Calculated properties

r2SCAN+rVV10 predicts that 4H-SiC(0001), with one H on each top Si atom, after adsorbing 4.1 HF per nm² (0.98 nm² cell) (remark: a rebuilt layer, which a real surface needn't reach; from a provisional projection; on the hexagonally stacked one of this polytype's two terraces) has a mean ICOHP of the intact back bonds to Si before the modification (surface C bonded to 1 H of the added atoms) of -7.08 eV and a mean ICOHP of the intact back bonds to Si after the modification (surface C bonded to 1 H of the added atoms) of -7.24 eV.
r2SCAN+rVV10 predicts that HCl-adsorbed α-quartz SiO2(0001) (1.4 molecules/nm², initially bare with Si–O–Si termination) (1.44 nm² cell) (remark: a rebuilt layer, which a real surface needn't reach; from a provisional projection) has a mean ICOHP of the intact back bonds to Si before the modification (surface O bonded to 1 H of the added atoms) of -8.95 eV and a mean ICOHP of the intact back bonds to Si after the modification (surface O bonded to 1 H of the added atoms) of -9.45 eV.
r2SCAN+rVV10 gives OH/H-terminated Si(100)-(2×1), one OH and one H per dimer with the OH all on one side of the row, with 0.8 OH per nm² replaced by Cl (1.18 nm² cell) (remark: from a provisional projection) a mean ICOHP of the intact back bonds to Si before the modification (surface Si bonded to 1 Cl of the added atoms) of -5.41 eV and a mean ICOHP of the intact back bonds to Si after the modification (surface Si bonded to 1 Cl of the added atoms) of -5.35 eV.